Simulation summary

| formula | symmetry | system | theory | remark | result |
|---|---|---|---|---|---|
| MoCl₄* → MoCl₃* + Cl* on Mo(110) precovered with 6.2 O/nm² | - | 1.12 nm² cell | RPBE//rev-vdW-DF2 | the layer rearranges into a higher form than its reference, and a lower one may exist | transition-state energy referenced to the vapor-phase reactant -1.92 eV; transition-state destabilisation relative to the clean surface, both energies referenced to the gas (positive = less stable) 1.51 eV |
| RuO₃(OH)* dissociation to RuO₄* + H* over the Ru/Si-terminated CsCl-type RuSi(110) slab | - | - | RPBE//rev-vdW-DF2 | this method puts whole depositions too far uphill | reaction energy for separately adsorbed reactants and products 0.57 eV |
| HfSi (hafnium monosilicide) | Pnma | substitutional Si on the Hf sublattice paired with a single Hf vacancy | r²SCAN | not checked against measurements; a lower path may exist | activation volume of migration along the b axis 4.2 Å^3; Vineyard attempt frequency along b 9.4 THz; unstable-mode frequency (magnitude) at the saddle point for diffusion along the b axis 1.3 THz |
| substitutional C at the Ni site 0.7 Å below the Si-terminated NiSi₂(111) surface | - | C relaxes off the site | BEEF-vdW on rescaled rev-vdW-DF2 geometries | the same calculation in rev-vdW-DF2 missed its lab check on pure metals | substitution energy E_sub with μ_C = E(CH₄) − 2 E(H₂) in the gas phase and μ_Ni from FM bulk Ni 4.79 eV |
| gaseous Sn(NMe2)2 | - | name: bis(dimethylamido)tin | ωB97M-V//ωB97X-D3(BJ) | - | Sn 5p AO contribution to the excess-electron MO (optimized anion) 87 %; N 2p AO contribution to the excess-electron MO (optimized anion) 7 %; root-mean-square radius of the excess electron's orbital at the optimized anion geometry 2.4 angstrom |
| inward diffusion of P at the Al-terminated γ-TiAl(110) surface | - | indices of the four-atom cell, 1.5 P atoms/nm², from its most stable site on the surface to that up to 2.15 Å deep | rev-vdW-DF2 + harmonic transition-state theory | not checked against measurements; the saddle leads to a state with a displaced host atom | log₁₀(k/s⁻¹) at 200 °C -8.7; log₁₀(k/s⁻¹) at 300 °C -5.0; log₁₀(k/s⁻¹) at 400 °C -2.4 |
| a-Si₂N₂O with mixed termination (1.7 NH₂ + 3.4 OH + 3.4 NH per nm²) | - | reaction O-[C3H9Si]* + MoCl5 → O-MoCl4* + [C3H9Si]Cl at a full inhibitor layer of (dimethylamino)trimethylsilane (bound by SiMe3(NMe2) + H* → SiC3H9* + C2H7N; 2.5 per nm²), 1.18 nm² cell | HSE06-D3(BJ)//r2SCAN+rVV10 | not checked against measurements; from a constrained structure, not a true saddle; its edge-sharing tetrahedra may be unusually reactive; its electronic state is in doubt; one patch of a glass that a learned potential made; the slab has a lower form | transition-state energy relative to the adsorbed state 1.79 eV |
| amorphous In-Zn oxide (In:Zn = 2:1) | - | In atom (with a share of the trapped electrons; neighbours O at 2.14, 2.16, 2.20 and 2.42 Å; nearest metal In at 2.80 Å; 2.84 Å from the defect) at interstitial H (charge -1; as a hydroxyl; nearest metals In at 2.5 Å, In at 2.8 Å, In at 2.8 Å, In at 3.1 Å and In at 3.4 Å) | r²SCAN | such values missed their lab check, which had only other elements; a learned potential made the glass; metals trap two of the electrons, and in HSE06 such forms are almost never as stable as charge +1; includes a lasting rearrangement of the glass | ¹¹⁵In NMR quadrupolar coupling parameter C_Q -316 MHz; η (EFG) 0.07 |
| bare AlN(101̄0) surface | - | N atom (in C2H6N; bonded to 2 C, and to Al of the surface) of reacted SiH(NMe2)3 (split into C4H13N2Si (on Al and N) and C2H6N (on Al)), coverage 1.08 per nm² | r2SCAN ΔSCF on r2SCAN+rVV10 geometries | its lab check passed, but had no case like this; other products may be lower | N 1s core-electron binding energy (CEBE) from the adsorbate-free substrate's vacuum level on a scale anchored to one measured line 402.52 eV; N 1s CLS relative to the substrate component 1.41 eV; initial-state contribution to the N 1s core-level shift relative to the substrate peak 0.76 eV; N 1s core-level shift from the substrate line (final-state part only) 0.65 eV |
| insertion RhCl₃(g) + SiH₂(g) → Rh(SiH₂Cl)Cl₂(g) | - | - | transition-state theory with Eckart tunneling on PW6B95-D3(BJ)//ωB97X-D3(BJ) | the same calculation in ωB97M-V missed its lab check on rates; in ωB97M-V at 300 °C it's limited by collisions, so only an upper bound; a ground state's spin is unsure; needs a change of spin, so may be far slower; overstated, as the saddle lies below the reactants; may be far slower at low pressure | log₁₀ k∞ at 100 °C (singlet PES, k∞ in cm³ molec⁻¹ s⁻¹) -9.4; log₁₀ k∞ at 200 °C (singlet PES, k∞ in cm³ molec⁻¹ s⁻¹) -9.3; log₁₀ k∞ at 300 °C (singlet PES, k∞ in cm³ molec⁻¹ s⁻¹) -9.3; log₁₀ k∞ at 400 °C (singlet PES, k∞ in cm³ molec⁻¹ s⁻¹) -9.2 |
| wurtzite AlN with Ga on 8.33% of the cation sites | - | stress-free, one quasi-random Al44Ga4N48 cell, uniform polarization reversal through the layered hexagonal structure | r²SCAN | not checked against measurements | activation barrier for ferroelectric switching 266.0 meV per formula unit; energy offset of the reversed-polarization state from the starting state, without dopant migration 0.0 meV per formula unit |
| tetragonal (P42/nmc) HfO2 with Si on 3.12% of the cation sites and Ti on 3.12% of the cation sites | - | stress-free, one quasi-random Hf30SiTiO64 cell | HSE | not checked against measurements; the tetragonal cell is distorted, and is tetragonal only on average | theoretical E_gap (counting any defect levels) 5.17 eV |